DFT results

## CuMgAs (P3m1, trigonal)
HSE12s results
density of states within about 0.2 eV of the Fermi energy: 0.062 states/eV per atom

## WAs$_{2}$ (Cmc2$_{1}$, orthorhombic), (110) facet, d$_{slab}$ = 12.6 Å
LDA results
density of states within about 0.2 eV of the Fermi energy: 0.441 states/eV per atom

## Ti4NbN4 (I4/m), (100) surface, 13.3 Å film
r2SCAN results
density of states within about 0.2 eV of the Fermi energy: 0.486 states/eV per atom

## AuV$_{4}$SiC$_{2}$ (P$\bar{6}$m2, hexagonal), (11$\bar{2}$0) facet, d$_{slab}$ = 5.8 Å
rMS-RPBEl results
density of states within about 0.2 eV of the Fermi energy: 0.815 states/eV per atom